When lanthanum neodymium hydride (LaNdH6) in No. 166 (biaxial ε∥ = +1.5%, (0001) plane) is calculated with PET-OMat-S (machine-learned potential), the V/N is 11 Å³ per atom.
We ran PBEsol+D3 on wurtzite GaAs in P63mc (-2% biaxial strain in the (10-10) plane) and found that its calculated energy gap is 0.6 eV. Measurements on unstrained GaAs (phase not stated) find a band gap of 1.4 eV (direct, absorption edge).
When iron aluminum silicide (Fe2Al5Si5) in No. 63 is calculated with GGA-PBE, the cell parameter a is 5.323 Å, the b is 12.17 Å and the cell length c is 10.93 Å.
We ran PET-OMAD-S+D3(BJ) (machine-learned potential) on In2Ga6TeSe7 in No. 156 (sheared by +1.8% between the [1-100] and [0001] axes) and found that its E(ε) − E(0) is 0.293 meV per atom and its σ_shear is 0.224 GPa.
We ran optB88-vdW on InPbAsI2 in No. 187 (remark: without LO-TO splitting) and found that its highest Γ-point phonon frequency is 238 cm⁻¹.
We ran GFN1-xTB (tight binding) on indium aluminum phosphide (InAlP2) in No. 115 (biaxial ε∥ = +0.8%, (001) plane) (remark: without LO-TO splitting) and found that its highest Γ-point phonon frequency is 362 cm⁻¹.
We ran PET-OMAD-S+D3(BJ) (machine-learned potential) on W2MoSi6 in C222 and found that its V/N is 13 Å³ per atom.
When GeSiAs2O in No. 9 (biaxial ε∥ = -3.6%, (100) plane) is calculated with r²SCAN, the harmonic mean of the directional hole effective masses is 0.430 m0.
We ran GGA-PBEsol on strontium ruthenium oxide (SrRuO3) in No. 63 (pressurized to 10 GPa) and found that its cell parameter a is 3.167 Å, its b is 9.710 Å, its cell length c is 7.324 Å, its ρ is 6.979 g/cc, its average distance from each atom to its closest neighbor is 2.061 Å and its min. O–1NN distance is 1.912 Å. As measured, SrRuO3 (orthorhombic, Pnma) at ambient pressure has a density of 6.484 g/cm³.
When tungsten molybdenum oxide (WMoO6) in No. 74 (biaxial ε∥ = +1.5%, (001) plane) is calculated with GGA-PBEsol, the V/N is 14 Å³ per atom.
We ran PET-OMat-S (machine-learned potential) on Fe3CoNi intermetallic in No. 42 (biaxial ε∥ = -3.6%, (100) plane) and found that its V/N is 11 Å³ per atom.
We ran PET-OMat-S (machine-learned potential) on CoCu3In4 intermetallic in No. 156 and found that its ΔHf is 0.3 eV atom⁻¹.
We ran r²SCAN on lead mercury sulfide (PbHgS2) in No. 115 (remark: without LO-TO splitting) and found that its highest Γ-point phonon frequency is 251 cm⁻¹.
When wurtzite BeSe (biaxial ε∥ = +1.5%, (0001) plane) is calculated with HSE06@PBE, the calculated lowest direct band-gap energy E_dir is 4.804 eV. As measured, unstrained BeSe (zincblende, F-43m) has a smallest direct gap of 5.5 eV (direct gap at zone centre).
When AuCd in Pm-3m (on the lattice of AuZn) is calculated with SevenNet-l3i5 (machine-learned potential), the elastic stiffness coefficient c11 is 216.8 GPa, the elastic stiffness coefficient c12 is 245.0 GPa and the elastic stiffness coefficient c44 is 66.49 GPa.
We ran PET-MAD-S 1.6 (machine-learned potential) on ZnGeN2 in No. 160 (biaxial ε∥ = -0.8%, (0001) plane) and found that its E(ε) − E(0) is 1.768 meV per atom and its mean in-plane stress (negative in compression) is -3.123 GPa.
When lithium actinium mercury germanide (LiAc4HgGe2) in No. 166 (ε_[0001] = +3%, uniaxial) is calculated with r²SCAN, the cell parameter a is 5.538 Å, the cell length c is 28.37 Å, the ρ is 8.336 g/cc, the average distance from each atom to its closest neighbor is 3.359 Å, the min. Ac–1NN distance is 3.319 Å and the longest Ac bond length in the first coordination shell is 3.961 Å.
We ran GGA-PBE on cubic LaCoO3 in No. 221 (remark: doubtful) and found that its max. atomic spin moment ms is 1.431 μ_B.
We ran WC on Ba2SrZr3O9 in P-3m1 and found that its calculated lowest direct band-gap energy E_dir is 3.254 eV.
When 9R-BaGeO3 is calculated with r²SCAN (remark: doubtful: it includes the strain energy of another functional's geometry), the energy relative to the P63/mmc phase is -16.68 meV per atom.
We ran GGA-PBEsol on a 2D sheet of SnBiSbTe4 (in-plane εxx = εyy = -1%) and found that its average electron effective mass is 0.10 m0.
When indium aluminum oxide (InAlO3) in No. 221 is calculated with SevenNet-0 (machine-learned potential), the ΔHf is -1.9 eV atom⁻¹.
When lead aluminum tin oxide (PbAl2SnO6) in No. 225 (using the PbV2SnO6 cell parameters) is calculated with AM05, the density of electronic states g(E) within roughly 0.2 eV on either side of the Fermi level is 0.665 states/eV per atom.
When α-quartz GeO2 in P3121 is calculated with PBE+D3(BJ), the calculated energy gap is 3.2 eV. In experiments on it, the band gap is 6.6 eV (hexagonal, quartz type).